DFT results

[LDA] PbHgTe₂ (space group No. 160): computed smallest direct gap = 0.695 eV
[PBEsol0] Zn2SSe (space group P3m1): computed smallest direct gap = 3.047 eV
[PBE] CdGeSi2O7 (space group C2), on the lattice of CdSnSi2O7: computed smallest direct gap = 1.824 eV
[PBE] PbSrHf₂O₆ (space group No. 123), at 12 GPa: computed smallest direct gap = 3.502 eV
[HSEsol] Ba₂AlNbO₆ (space group No. 123), at 7.5 GPa: computed smallest direct gap = 1.891 eV
[PBEsol] CdSn₃O₄, 2D form, uniaxial ΔL/L0 = +1% along the in-plane direction orthogonal to a shortest lattice vector: computed smallest direct gap = 1.775 eV
[WC] BaSO4 (space group Cmcm): computed smallest direct gap = 5.925 eV
[PBEsol] In₂GeSiO₇ (space group No. 8): computed smallest direct gap = 2.471 eV
[LDA] ordered W₀.₅Mo₀.₅S₂, 2D form, uniaxial ΔL/L0 = -1.5% along the in-plane direction orthogonal to a shortest lattice vector: computed smallest direct gap = 1.762 eV
[HSE06] wurtzite InN (space group P63mc), +1.5% biaxial strain in the (0001) plane: computed smallest direct gap = 0.645 eV; vs experiment: unstrained InN (wurtzite, P63mc): band gap = 0.7 eV (298 K, approximate)
[LDA] Mg₂CdZn₃O₆ (space group No. 8), -0.75% strain applied along the [001] axis: computed smallest direct gap = 1.118 eV
[GW (G0W0 from PBE)] HfSiC2 (space group R3m): computed smallest direct gap = 1.720 eV
[HSEsol] LaYAl₂O₆ (space group No. 123): computed smallest direct gap = 4.964 eV
[PBE0@PBE] SnSi4C5 (space group P3m1), +1.6% biaxial strain in the (0001) plane: computed smallest direct gap = 3.926 eV
[r2SCAN] TiSnS₄ (space group No. 74), biaxially strained by -1.5% in the (001) plane (remark: doubtful: the gap is so narrow that the bands may be crossed or inverted): computed smallest direct gap = 0.139 eV
[HSE06] wurtzite CdSe: computed smallest direct gap = 1.228 eV; vs experiment: band gap = 1.8 eV (0 K)
[HSE06@PBE] Ga₂AlAs₃ (space group No. 44): computed smallest direct gap = 1.697 eV
[PBEsol0] ZnO (space group No. 216): computed smallest direct gap = 2.551 eV; vs experiment: band gap = 3.27 eV (zinc blende)
[HSE06] In₂O₃ (space group No. 12): computed smallest direct gap = 2.205 eV; vs experiment: In2O3 (cubic, Ia-3): band gap = 2.8 eV
[PBEsol] In6P5As (space group C222), +1.2% biaxial strain in the (001) plane: computed smallest direct gap = 0.265 eV
[PBEsol] LaYO₃ (space group No. 164): computed smallest direct gap = 3.674 eV
[LDA] wurtzite AlP (space group No. 186): computed smallest direct gap = 2.334 eV; vs experiment: AlP (zincblende, F-43m): smallest direct gap = 3.62 eV (298 K)
[PBEsol] Cu2InAlO4 (space group C2/m), +4.5% shear strain between [001] and [010]: computed smallest direct gap = 1.142 eV
[optB88-vdW] In₂GaAlO₆ (space group No. 146), +1% strain applied along the [0001] axis: computed smallest direct gap = 2.241 eV